Simulation summary

Formula	Space group	Case	Theory	Remark	Energy of the highest saddle above the substitutional guest [eV]
Ta	P4_2/mnm	Ru_i diffusion	PBEsol on r2SCAN geometries	the same calculation in r2SCAN missed its lab check	4.36